Computed values

| Compound | Space group | Theory | Remark | Directional harmonic mean hole mass ⟨1/mh*⟩⁻¹ [m_0] |
|---|---|---|---|---|
| MgAgInS₃ | Cm | DFT (r2SCAN) | doubtful | 1.135 |